DFT results

HSE06 hybrid DFT run on Sr3In2SnGe [Imm2] finished: bulk modulus B = 37 GPa
r2SCAN meta-GGA run on LaNiSi [I41md] (remark: without LO-TO splitting) finished: highest phonon wavenumber at q = 0 (without LO–TO splitting) = 302 cm⁻¹
r2SCAN meta-GGA run on Ga4PAs2Sb [P-4m2] finished: average volume per atom = 24 Å³/atom
DFT (PBEsol) run on CoRu7 [Fm-3m] (remark: without LO-TO splitting) finished: highest phonon wavenumber at q = 0 (without LO–TO splitting) = 220 cm⁻¹
DFT (PBEsol) run on LaPdIn2 [Fm-3m] finished: aggregate shear-wave velocity VS = 0.945 km/s, Debye temperature from elastic constants = 113.4 K
HSE06 hybrid DFT run on Ga3B2NAs4 [R3m] finished: average volume per atom = 17 Å³/atom
r2SCAN meta-GGA run on CdBe4Te5 [I-4m2] finished: CBM effective mass = 0.38 m0
r2SCAN meta-GGA run on YCrSi [P4/nmm] (remark: not the ground state; doubtful) finished: crystal density = 5.189 g/cm3, mean NN distance = 2.595 angstrom, a = 3.790 angstrom, cell parameter along the c axis = 7.531 angstrom, average Cr-site bond length (4 nearest neighbors) = 2.455 angstrom
DFT (PBEsol) run on SnSi2 [I-4m2], fixed GeSi2 cell finished: D(E) averaged from about 0.2 eV below to about 0.2 eV above EF = 0.042 states/eV per atom
SevenNet-0 (machine-learned potential) run on MgZn4Se2STe2 [Cm] finished: GH = 16.41 GPa, Young's modulus E in the Hill approximation = 44.29 GPa, highest Γ-point phonon frequency of the simulation cell = 303.8 cm⁻¹, excess enthalpy over a mechanical mixture of Cm MgZn4Se3Te2 and Cm MgZn4S3Te2 = 1.629 meV atom⁻¹, Poisson's ratio (Hill) = 0.349, longitudinal sound velocity vl (polycrystalline) = 3.882 km/s
LAK run on Cu3Au-type Mn3Ge, uniaxial strain ∥ [001]: +1.2% finished: magnetic moment = 2.9 μB/atom [observed: unstrained Mn3Ge (D0_22, I4/mmm): saturation moment per atom = 0.23 μB (298 K, composition Mn3.4Ge)]
r2SCAN meta-GGA run on tetragonal SrZrO3 [I4/mcm] finished: static dielectric constant κ = 45 [observed: SrZrO3 (Pnma): static permittivity = 38 (ceramic, 293 K)]